First-principles data

Calculations on ZrSiSe(001) on Y₂Ti₂O₇(100) with r2SCAN+rVV10 with HSE06 band edges (remark: this method failed a lab check: a barrier's change between two metals on one substrate) yield an electron barrier of 1.71 eV and a hole barrier of 2.79 eV.
With r2SCAN+rVV10 with HSE06 band edges, we obtain for LaMg₃(111) on RuAl₂(001) (remark: this method failed a lab check: a barrier's change between two metals on one substrate) an electron barrier of 0.85 eV and a hole barrier of -0.26 eV.
Calculations on P63/mmc Hf(0001) on Fm-3m Li2Te(111) with r2SCAN+rVV10 with HSE06 band edges (remark: this method failed a lab check: a barrier's change between two metals on one substrate) yield an electron barrier of 0.59 eV and a hole barrier of 2.33 eV.
Calculations on the CoSn₂/ZnSe(001) interface with r2SCAN with HSE06 band edges (remark: this method failed its lab check) yield an electron barrier of 1.05 eV and a hole barrier of 1.24 eV.
Calculations on Na(110) deposited on YF₃(111) (β-YF3 structure) with r2SCAN+rVV10 with HSE06 band edges yield an electron barrier of 2.18 eV.
Calculations on NdZn(110) on CaB₂O₄(001) with r2SCAN+rVV10 with HSE06 band edges (remark: this method failed a lab check: a barrier's change between two metals on one substrate; 4f levels left out) yield an electron barrier of 2.14 eV and a hole barrier of 5.08 eV.
With r2SCAN with HSE06 band edges, we obtain for RhGa on ZnO(10-10) (remark: this method failed its lab check) an electron barrier of 0.23 eV and a hole barrier of 2.27 eV.
Calculations on PtCoO₂(0001) on K₂SO₄(100) with r2SCAN+rVV10 with HSE06 band edges (remark: this method failed a lab check: a barrier's change between two metals on one substrate) yield an electron barrier of 2.22 eV and a hole barrier of 5.36 eV.